DFT results

Task: estimate the DFT-PBEsol result for substitutional S on the Au site at the 1/2⟨110⟩ 60° dislocation in Au (gold) (Fm-3m) (Burgers vector 1/2⟨110⟩, line along ⟨110⟩, glide plane (111), one defect per 8.7 Å of line).
Answer: distance from S to its nearest atom (at the core) 2.46 Å, Löwdin charge of S (at the core) -0.52 e, distance of its best site from the core's centre 4.2 Å and excess Voronoi volume of its best site in the clean core 4.7 %